(110)-oriented tetragonal intermetallic MoRh4 surface (I4/m, tetragonal), 4.3 Å slab; HSE12; computed energy gap 0.00 eV
InGa4P4As (Cm), (010) surface, 5.9 Å film; HISS+SOC; computed energy gap 1.28 eV